At the r2SCAN level, monoclinic lithium chromium cobalt oxide Li₃Cr₃CoO₈ (space group C2/m, no. 12) shows a largest single-site spin moment (m_max) of 2.810 μ_B.